* AuLiC2(11-20) (space group P-6m2), film thickness 13.1 Å: HISS+SOC ionization potential 6.9 eV
* TiBaAs2O8 (space group C2/m), neutral titanium antisite on the arsenic site, 36-atom supercell: LDA+U (remark: doubtful: the moment doesn't fit the electron count, so bands are partly filled on this k-mesh) computed maximum gap around the Fermi energy 3.187 eV, computed energy gap between occupied and unoccupied states 0.000 eV
* AgInSe2 (space group R-3m), Pb substituting for In, 1 in 7: WC (remark: doubtful: it includes the strain energy of another functional's geometry) substitution energy E_sub 0.0 eV
* Ti2ZrHf3N6 (space group P4/mmm), neutral zirconium antisite on the titanium site, vs. pure elements, 48 atoms/cell: rMS-RPBEl (remark: doubtful: it includes the strain energy of another functional's geometry) defect formation energy -0.1 eV
* zirconium trisulfide (space group P2_1/m), ultrathin sheet, 1 layer thick: MS-PBEl computed E_g^dir 1.459 eV; vs expt.: bulk ZrS3 (ZrSe3 type, P21/m): smallest direct gap = 2.57 eV (single crystal, E perpendicular to b, optical absorption)
* Pt4S3Se5, ultrathin sheet: r2SCAN (remark: doubtful) electron affinity χ 4.2 eV
* Hg2CdS3 (space group Cmc2_1): r2SCAN mean atomic volume 26 Å3/atom
* Ge5S2Se2Te (space group R3m), (11-20) surface, 3.9 Å film: HSE06 mean NN distance 2.499 Å, distance between the top and bottom atomic planes of the slab 2.133 Å, shortest nearest-neighbor distance 2.368 Å
* iridium monoboride(100) (space group Cmcm), film thickness 4.0 Å: HSE06 computed E_gap 0.0 eV
* PtCaAs(11-20) (space group P-6m2), film thickness 4.2 Å: r2SCAN+SOC vacuum work function 3.7 eV
* WNbS4 (space group P-6m2), Fe substituting for Nb, 1 in 4: r2SCAN+D3(BJ) substitution energy E_sub 2.2 eV
* AlAu6MgBa2 (space group R-3m), europium at the barium position, 1 of 6 replaced: PBEsol average DOS within approximately ±0.4 eV of the Fermi level 0.621 states/eV per atom, spin polarization near the Fermi level 34.86 %, total magnetic moment per cell 7.055 Bohr magnetons, largest local magnetic moment (spin contribution) 6.874 Bohr magnetons
* HfSn3S4Se4 (space group P3m1), neutral S vacancy (site 1 of 4), 36-atom cell: r2SCAN+D3(BJ) average displacement of first-nearest-neighbor atoms away from the defect site 0.338 Å, maximum atomic displacement in the host lattice 0.361 Å
* BaLa2O4 (space group Cmcm), neutral Ba interstitial, 28-atom cell: HSE06 computed maximum gap around the Fermi energy 3.215 eV, computed energy gap between occupied and unoccupied states 0.000 eV
* HgAg2SiSe4(100) (space group I-42m), film thickness 14.6 Å: HISS computed E_g^dir 1.468 eV
* CaCdPH (space group P63mc), Sc substituting for Ca, 1 in 8: HSE06 (remark: doubtful: it includes the strain energy of another functional's geometry) substitution energy E_sub 1.5 eV